Computed values

compound & symmetry & functional & result \\
\hline
Cs$_{2}$OsOCl$_{5}$ & I4mm, no. 107 & r²SCAN+rVV10 & electron density-of-states effective mass 12 m0; N$_{c}$ at 300 K 1.1e+21 per cm³; energy distance to the next-lowest conduction band with the same spin orientation 1.11 eV; hole effective mass 9.0 m0; density of states effective mass of holes 7.9 m0; effective density of states in the valence band at 300 K 5.6e+20 per cm³ \\
La$_{7}$Zr & Fm$\bar{3}$m, no. 225 & r²SCAN & La 5d partial density of states at the Fermi level per eV per La atom 1.20; La 4f partial density of states at the Fermi level per eV per La atom 0.15; Zr 4d partial density of states at the Fermi level per eV per Zr atom 2.18 \\
MgTiSn$_{4}$ & I4/mcm, no. 140 & r²SCAN & net magnetic moment μ 0.0 μ_B/atom \\
ordered CaSn$_{0.5}$Ge$_{0.5}$N$_{2}$ & Pmn2$_{1}$, no. 31 & r²SCAN & zz component of the Ge electric-field-gradient tensor in its principal axis system -3.39 ×10²¹ V/m²; germanium electric field gradient (EFG) asymmetry parameter 0.08; magnitude of C$_{Q}$(Ge) 16.1 MHz; position of the highest-frequency peak in the germanium NQR spectrum 2.68 MHz \\
Tl$_{3}$Pu$_{2}$Br$_{8}$ & C2/m, no. 12 & r²SCAN+U & net magnetic moment μ 0.8 μ_B/atom \\
Au$_{4}$GaSnSb$_{2}$ & I4/mmm, no. 139 & r²SCAN & N(E$_{F}$) with SOC 0.41 per eV per atom \\
Ce$_{2}$N$_{2}$Te & I4/mmm, no. 139 & r²SCAN & electron density-of-states effective mass 13 m0; N$_{c}$ at 300 K 1.2e+21 per cm³; energy separation between the two lowest conduction bands 0.00 eV; hole effective mass 0.58 m0; density of states effective mass of holes 2.3 m0; effective density of states in the valence band at 300 K 8.6e+19 per cm³ \\
Li$_{2}$PdPtH$_{6}$ & R$\bar{3}$, no. 148 & r²SCAN & interband ε$_{2}$ averaged over 800–2500 nm 17 \\
Fe$_{2}$Rh & P$\bar{3}$m1, no. 164 & r²SCAN & closest Fe–Rh contact distance 2.52 Å; closest Fe–Fe contact distance 2.54 Å \\
Sc2RhGa3 & P63/mmc & r²SCAN & closest Rh–Ga contact distance 2.59 Å; closest Sc–Ga contact distance 2.95 Å \\
Cs$_{2}$Cu(CO$_{3}$)$_{2}$ & Fdd2, no. 43 & r²SCAN & net magnetic moment μ 0.0 μ_B/atom \\
Ba$_{2}$Ag$_{2}$Br & R$\bar{3}$m, no. 166 & r²SCAN+rVV10 & mean Bader basin volume V$_{Bader}$ of Ba 31.4 Å³; mean Bader basin volume V$_{Bader}$ of Ag 30.7 Å³; mean Bader basin volume V$_{Bader}$ of Br 44.1 Å³ \\
MgAl$_{2}$B$_{28}$ & P1, no. 1 & r²SCAN & bulk modulus divided by modulus of rigidity 1.05; longitudinal wave speed c$_{L}$ 13.0 km s⁻¹; transverse sound velocity 8.44 km s⁻¹; average speed of sound 9.26 km s⁻¹; Debye temperature θ$_{D}$ 1389 K; minimum lattice thermal conductivity κ$_{min}$ 4.2 W/m-K \\
Cd$_{2}$Mn$_{3}$O$_{8}$ & C2/m, no. 12 & r²SCAN+U & m$_{e}$* along b 1.4 m0; conduction-band effective mass 7° off the bc-plane normal 1.5 m0; m$_{e}$* (7° from [001]) 2.3 m0 \\
Bi2FeGaO6 & P1 & r²SCAN+U & E$_{f}$ -1.6 eV/atom \\
double perovskite Ba2YSbO6 & Fm-3m & GW (G0W0@r²SCAN) & calculated min. direct gap 6.34 eV; Z(VBM) 0.77; spectral weight of the quasiparticle peak at the CBM 0.83; calculated electronic band gap E$_{g}$ with SOC included 6.34 eV; calculated min. direct gap (incl. SOC) 6.34 eV \\